Simulation summary

- Si<sub>4</sub>TaW (C2/m): HSE DOS near E<sub>F</sub> (about ±0.4 eV) 0.204 states/eV per atom
- Ca<sub>2</sub>Ge<sub>3</sub>NiPt<sub>4</sub> (P-4m2): GGA-PBEsol DOS near E<sub>F</sub> (about ±0.4 eV) 0.603 states/eV per atom
- L12 Co<sub>3</sub>Ta (Pm-3m), substitutional Mo impurity at the Co site, 1 in 24: r²SCAN DOS near E<sub>F</sub> (about ±0.4 eV) 0.839 states/eV per atom
- NbS<sub>7</sub>SeW<sub>3</sub> (P3m1), neutral interstitial S, 36-atom cell: r2SCAN+D3(BJ) (remark: doubtful: the cells may differ in a second way, such as a distortion that only some of them made, so their differences needn't come from the stated change) DOS near E<sub>F</sub> (about ±0.4 eV) 0.211 states/eV per atom
- Ti2CrTa3C6 (C2/m): r²SCAN DOS near E<sub>F</sub> (about ±0.4 eV) 0.266 states/eV per atom, spin polarization near the Fermi level 2.11 %, largest single-site spin moment (m<sub>max</sub>) 2.298 Bohr magnetons
- RuBr3 (P63/mcm): HSE12s DOS near E<sub>F</sub> (about ±0.4 eV) 0.294 states/eV per atom
- Mo<sub>6</sub>Ta<sub>5</sub>W (Immm): r²SCAN DOS near E<sub>F</sub> (about ±0.4 eV) 0.597 states/eV per atom
- GePd<sub>9</sub>Ti<sub>2</sub> (P4/mmm), neutral Ge antisite on the Ti site, 48-atom cell: r²SCAN DOS near E<sub>F</sub> (about ±0.4 eV) 0.335 states/eV per atom
- IrV<sub>7</sub> (I4/mmm), neutral Ir antisite on the vanadium site (site 1 of 3), 32-atom cell: GGA-PBEsol DOS near E<sub>F</sub> (about ±0.4 eV) 0.820 states/eV per atom
- Mg<sub>11</sub>PtSr (C2/m), substitutional Ba impurity at the Sr site, 1 in 4: HSE DOS near E<sub>F</sub> (about ±0.4 eV) 0.432 states/eV per atom
- V<sub>5</sub>W<sub>4</sub> (P-3m1): BEEF-vdW DOS near E<sub>F</sub> (about ±0.4 eV) 1.007 states/eV per atom
- ZrRu2Si2 (I4/mmm), neutral Si-on-Zr antisite, 25-atom cell: HSE DOS near E<sub>F</sub> (about ±0.4 eV) 0.317 states/eV per atom
- As<sub>2</sub>CdSi (P-4m2): r²SCAN DOS near E<sub>F</sub> (about ±0.4 eV) 0.113 states/eV per atom
- Ag<sub>3</sub>Pt (I4/mmm), substitutional Au impurity at the Ag site (site 1 of 2), 1 in 24: HSE DOS near E<sub>F</sub> (about ±0.4 eV) 0.223 states/eV per atom
- A15 Nb3Pt (Pm-3n), V substituting for Pt, 1 in 8: HSE DOS near E<sub>F</sub> (about ±0.4 eV) 0.732 states/eV per atom
- Fe<sub>4</sub>Ni<sub>8</sub>Y (C2/m), neutral missing Fe atom, 26-atom cell: GGA-PBEsol (remark: doubtful: it relaxed to a cell whose proportions differ from the given one's by over 8%) DOS near E<sub>F</sub> (about ±0.4 eV) 1.088 states/eV per atom, spin polarization near the Fermi level -49.45 %, M<sub>tot</sub> per cell 25.22 Bohr magnetons, largest single-site spin moment (m<sub>max</sub>) 2.629 Bohr magnetons
- ordered In<sub>0.875</sub>Al<sub>0.125</sub> (Fm-3m), substitutional Tl impurity at the In site (next to 12 In), 1 in 28: r2SCAN+SOC (remark: doubtful) DOS near E<sub>F</sub> (about ±0.4 eV) 0.545 states/eV per atom
- Br<sub>2</sub>Cl<sub>4</sub>Tl<sub>2</sub>W (C2/m): r2SCAN+SOC DOS near E<sub>F</sub> (about ±0.4 eV) 0.681 states/eV per atom
- coulsonite (FeO<sub>4</sub>V<sub>2</sub>), substitutional Ti impurity at the vanadium site, 1 in 8: r²SCAN DOS near E<sub>F</sub> (about ±0.4 eV) 0.556 states/eV per atom, spin polarization near the Fermi level -99.48 %, M<sub>tot</sub> per cell 1 Bohr magnetons, largest single-site spin moment (m<sub>max</sub>) 3.586 Bohr magnetons
- 1T-NbSe<sub>2</sub>: vdW-DF DOS near E<sub>F</sub> (about ±0.4 eV) 0.560 states/eV per atom
- BHf<sub>2</sub>Ir<sub>6</sub> (Fm-3m): HSE DOS near E<sub>F</sub> (about ±0.4 eV) 0.274 states/eV per atom
- Pd<sub>5</sub>Ti<sub>4</sub>Zn (P4/mmm), neutral missing Ti atom (site 2 of 2), 40-atom cell: GGA-PBEsol DOS near E<sub>F</sub> (about ±0.4 eV) 0.970 states/eV per atom
- OZr<sub>3</sub> (P6<sub>3</sub>22), substitutional Se impurity at the O site, 1 in 6: vdW-DF2 DOS near E<sub>F</sub> (about ±0.4 eV) 0.783 states/eV per atom
- Ge<sub>2</sub>SbSe<sub>3</sub> (P2<sub>1</sub>/m): r2SCAN+rVV10 DOS near E<sub>F</sub> (about ±0.4 eV) 0.199 states/eV per atom
- CuF<sub>3</sub>Rb (P4/mbm), neutral missing F atom (6-fold site), 30-atom cell: HSE DOS near E<sub>F</sub> (about ±0.4 eV) 0.229 states/eV per atom
- MoRh<sub>2</sub>Zr<sub>3</sub> (P4/mmm): LDA DOS near E<sub>F</sub> (about ±0.4 eV) 0.711 states/eV per atom
- CNNbZr (P4mm), substitutional Hf impurity at the Nb site (next to 1 C and 5 N), 25% Hf: r2SCAN+D3(BJ)-ATM DOS near E<sub>F</sub> (about ±0.4 eV) 0.320 states/eV per atom
- Hf2Ta3VC6 (P3m1), Ti substituting for Hf (site 2 of 2), 1 in 8: HSE DOS near E<sub>F</sub> (about ±0.4 eV) 0.218 states/eV per atom
- Ba<sub>8</sub>CuGa<sub>2</sub> (C2/m), substitutional K impurity at the Ba site (next to 1 Cu and 3 Ga), 6.25% K: GGA-PBEsol DOS near E<sub>F</sub> (about ±0.4 eV) 1.007 states/eV per atom
- GeHf<sub>2</sub>SiTi (Pmc2<sub>1</sub>): optB88-vdW DOS near E<sub>F</sub> (about ±0.4 eV) 0.799 states/eV per atom, mixing energy relative to Hf<sub>2</sub>TiSi<sub>2</sub> and Hf<sub>2</sub>TiGe<sub>2</sub> in the P4/mbm structure 2.809 meV atom⁻¹
- ordered TaW<sub>2.5</sub>Mo<sub>0.5</sub> (Pbam), neutral missing Ta atom, 32-atom cell: GGA-PBEsol DOS near E<sub>F</sub> (about ±0.4 eV) 0.569 states/eV per atom
- TaCo2P2 (P-3m1): optB88-vdW DOS near E<sub>F</sub> (about ±0.4 eV) 0.579 states/eV per atom